Computed values

compound; system; functional; remark; result
vacuum-separated ZrO2 (-111) slab containing 10 cation layers and constructed from the monoclinic structure (space group P21/c); bare; r2SCAN+rVV10; "not checked against measurements; the k-mesh can miss a band edge"; electron affinity from the bulk CBM, averaged over both surfaces 3.03 eV
vacuum-separated Hf0.5Zr0.5O2 (001) slab containing 6 cation planes and constructed from the non-centrosymmetric orthorhombic structure (space group Pca2_1); polar axis c, Hf and Zr in alternate planes, with 1 × (OH⁻ added on the positive face and H⁺ added on the negative face) per 26 Å² cell; one-shot HSE06 on r2SCAN+rVV10 orbitals and geometries; "not checked against measurements; sensitive to the arrangement of H; the k-mesh can miss a band edge"; "electron affinity χ of the positively poled surface, referenced to the bulk conduction band minimum 1.77 eV; electron affinity from the bulk CBM at the negative polar surface 1.63 eV"
vacuum-separated HfO2 (110) slab containing 8 cation planes and constructed from the non-centrosymmetric orthorhombic structure (space group Pca2_1); polar axis c, with 3 × (O added as a peroxide) on each face per 36 Å² cell; one-shot HSE06 on r2SCAN+rVV10 orbitals and geometries; "not checked against measurements; the k-mesh can miss a band edge"; "EA (bulk band edge, higher-vacuum-level surface) 3.19 eV; bulk-referenced electron affinity (lower-vacuum-level side) 2.74 eV"